Computed values

[MACE-MPA-0+D3(BJ) (machine-learned potential)] ordered Cd₀.₂₅Zn₀.₇₅O [No. 160], (0001)-plane biaxial strain: +0.75%: V/N = 13.3 Å^3/atom
[LDA] VReS₂Se₂ [No. 156], external pressure of 1.5 GPa: V/N = 16.9 Å^3/atom